Simulation summary

We ran r2SCAN on a (100)-oriented film of CaIrSn (film thickness ~11 Å, plane indexed on the ordered lattice, Sr replacing the outermost Ca atoms) and found that its work function is 2.97 eV.
We ran PBEsol on a MgCdZn3Te5(100) slab [Imm2] (6.6-Å-thick slab) and found that its ionization energy is 5.19 eV.
We ran optPBE-vdW on a K_La center in LaCu4In [F-43m] (on 1 of 4 sublattice sites) and found that its computed gap between filled and empty levels is 0.000 eV.
When Sr3Mg2 [P4/mbm] is calculated with mBEEF, the density of states within about 0.4 eV of the Fermi level is 0.989 states/eV per atom.
We ran HSE06 on a neutral Mn-on-Fe antisite in Hf2Mn3Fe [R-3m] (24-atom cell, from the pure elements) (remark: doubtful: it includes the strain energy of another functional's geometry) and found that its defect formation energy is 0.66 eV.
We ran PBEsol on a neutral Bi interstitial in AuCu3Sn2Bi2 [P3m1] (32-atom cell, from the pure elements) and found that its defect formation energy is 1.90 eV.
We ran LDA on a Mg6Si2N(111) slab [Fm-3m] (9.8-Å-thick slab) and found that its ionization energy is 4.13 eV.
We ran r2SCAN+D3(BJ)-ATM on the (100) surface of BaMgBiF [P4/nmm] (11.6 Å film) and found that its electron affinity is 2.35 eV.
We ran HSE06 on a neutral V_Ru center (next to 9 Al, 1 Ni and 4 Ru) in Ru2NiAgAl6 [Amm2] (30 atoms per supercell) and found that its density of states within about 0.4 eV of the Fermi level is 0.202 states/eV per atom.
When a Na_Pb center (next to 6 Te) in Pb7S2Te5 [P-1] (on 1 of 14 sublattice sites) is calculated with HSE06, the computed widest gap near the Fermi level is 1.188 eV and the computed gap between filled and empty levels is 0.000 eV.
When Pb2GeSe4 [Ama2] is calculated with PBEsol, the energy of formation is -0.40 eV/atom.
When a Sc4RuCu2Ga(10-10) slab [R-3m] (6.6-Å-thick slab) is calculated with r2SCAN, the computed band gap is 0.00 eV.
When a hafnium disulphide(001) slab [Fd-3m] (5.1-Å-thick slab) is calculated with PBEsol, the surface energy is 0.60 J/m2.
We ran PET-OMat-S (machine-learned potential) on Mo2Mn2VCo [C2/m] and found that its transverse speed of sound in a polycrystal is 3.188 km/s and its elastic Debye temperature is 456.1 K.
We ran PBEsol on a neutral Li_i center in Cd3STe2 [Imm2] (30-atom supercell, referenced to the pure elements) and found that its defect formation energy is -0.23 eV.
We ran r2SCAN+D3(BJ)-ATM on an YCu4(001) slab [I4/mmm] (6.7-Å-thick slab) and found that its density of states within about 0.2 eV of the Fermi level is 0.419 states/eV per atom.
We ran PBEsol+SOC on NpAl4 [Imma] (remark: not the ground state) and found that its net moment is 0.69 μB/atom.
When the (10-10) surface of Sc2Co3Al [P63/mmc] (4.3 Å film) is calculated with HSE06, the net moment is 0.58 μB/atom.
When a VCr5(010) slab [Cmmm] (12.0-Å-thick slab) is calculated with PBEsol+DMFT, the largest lasting moment of a d shell in the paramagnet is 0.450 μB, the largest instantaneous moment of a d shell is 2.195 μB and the mass enhancement of the quasiparticles is 1.357.
We ran PBEsol on Ti3NbFe2 [P4/mmm] and found that its energy of formation is -0.29 eV/atom.
We ran HSE06 on La2PdCu3Zn4 [P-4m2] (remark: doubtful: it relaxed to a cell whose proportions differ from the given one's by over 8%) and found that its density of states within about 0.4 eV of the Fermi level is 0.532 states/eV per atom.
We ran HSEsol on a Cd3Hg2S3Se2(100) slab [C2] (18.8-Å-thick slab) and found that its ionization energy is 6.49 eV.
When a VMn2As(110) slab [Fm-3m] (4.0-Å-thick slab) is calculated with PBEsol (remark: doubtful), the surface energy is 2.06 J/m2.
We ran M05-2X on In8P7N [P3m1] and found that its computed band gap is 2.54 eV.
We ran HSE06 on the (010) surface of AuSbS2 [P-1] (11.6 Å film) and found that its electron affinity is 4.23 eV.
When a CuZnOS(11-20) slab [P3m1] (5.0-Å-thick slab) is calculated with LDA, the density of states within about 0.2 eV of the Fermi level is 0.796 states/eV per atom.
When a neutral H interstitial in Pd3CuO6 [R3] (40-atom cell) is calculated with r2SCAN, the density of states within about 0.4 eV of the Fermi level is 0.528 states/eV per atom.
When a Na_Zr center in Sc3Zr [P-6m2] (on 1 of 9 sublattice sites) is calculated with r2SCAN, the substitution energy is 1.45 eV.
We ran PET-MAD-S 1.6 (machine-learned potential) on Zr3TaTe8 [R-3m] (remark: doubtful: it includes the strain energy of another functional's geometry) and found that its energy of formation is -0.89 eV/atom.
When a Nb6Mo5Al(001) slab [Immm] (6.8-Å-thick slab) is calculated with r2SCAN+SOC, the density of states within about 0.2 eV of the Fermi level is 1.051 states/eV per atom.
When CaCu2Zn2 [I4/mmm] is calculated with r2SCAN, the density of states within about 0.4 eV of the Fermi level is 0.421 states/eV per atom.
We ran vdW-DF-cx on a Lu_Sn center in perovskite barium tin oxide (on 1 of 8 sublattice sites) (remark: doubtful: it includes the strain energy of another functional's geometry) and found that its substitution energy is -3.96 eV.